First-principles data

## Ga4Al2P3As3 (space group No. 115)
r2SCAN meta-GGA results
static dielectric constant κ: 11